## a-HfO$_2$ with F coverage of 6.7 nm⁻², Zr atom (bonded to 4 Cl, and to 2 F of the surface) of intact adsorbed ZrCl4, coverage 0.84 per nm²
r²SCAN+rVV10 results
remark: one small patch, and a learned potential made the glass; the surface is metastable, as it has a lower form; a bond of the surface opens
shortest bond length Zr-Cl: 2.33 Å
longest bond length Zr-Cl: 2.60 Å
shortest bond length Zr-F (to the surface): 2.07 Å
longest bond length Zr-F (to the surface): 2.12 Å
height above the adsorbate-free surface's top heavy atom: -0.2 Å